Computed values

Crystal & Space group & Functional & Result \\
\hline
InAgKCsBr$_6$ & F$\bar{4}$3m & DFT-PBEsol & highest Γ-point phonon frequency of the simulation cell 175.3 cm⁻¹ \\
CaWO4 & I41/a & DFT-PBE & highest Γ-point phonon frequency of the simulation cell 889.4 cm⁻¹ \\
Zn2SeS & P-4m2 & DFT-PBEsol & highest Γ-point phonon frequency of the simulation cell 301.4 cm⁻¹; alloy formation enthalpy from the F$\bar{4}$3m parent compounds ZnSe and ZnS 9.887 meV per atom \\
ordered In$_{0.25}$Ga$_{0.75}$Sb & P$\bar{4}$3m & DFT (r2SCAN) & highest Γ-point phonon frequency of the simulation cell 215.7 cm⁻¹; alloy formation enthalpy from the F$\bar{4}$3m parent compounds InSb and GaSb 15.91 meV per atom \\
L12 lanthanum tristannide & Pm$\bar{3}$m & MACE-MPA-0 (machine-learned potential) & highest Γ-point phonon frequency of the simulation cell 126.5 cm⁻¹ \\
ordered InSb$_{0.25}$As$_{0.5}$P$_{0.25}$ & P$\bar{4}$2m & DFT (LDA) & highest Γ-point phonon frequency of the simulation cell 292.3 cm⁻¹; alloy formation enthalpy from the P$\bar{4}$3m parent compounds In$_4$As$_3$P and In$_4$Sb$_3$P 12.62 meV per atom \\
SnPbSeS & C2 & PET-OMAD-S (machine-learned potential) & highest Γ-point phonon frequency of the simulation cell 194.9 cm⁻¹ \\
chalcopyrite lithium aluminum telluride & - & MACE-MPA-0 (machine-learned potential) & highest Γ-point phonon frequency of the simulation cell 324.4 cm⁻¹ \\
B2NAs & P3m1 & PET-OMat-S (machine-learned potential) & highest Γ-point phonon frequency of the simulation cell 889.0 cm⁻¹ \\
Cd$_3$F$_2$Br$_3$Cl & Fmm2 & DFT-PBEsol & highest Γ-point phonon frequency of the simulation cell 477.4 cm⁻¹ \\
LiNO3 & R-3c & DFT-PBEsol & highest Γ-point phonon frequency of the simulation cell 1409 cm⁻¹ \\
CoTiO3 & R-3 & PET-OMat-S (machine-learned potential) & highest Γ-point phonon frequency of the simulation cell 668.8 cm⁻¹ \\